First-principles data

1. Cu5InSi2Se8 (001) surface (space group P1, no. 1): r²SCAN surface energy 0.31 J/m2
2. lanthanum tantalate (space group P2/c, no. 13): r²SCAN0 calculated band gap 6.70 eV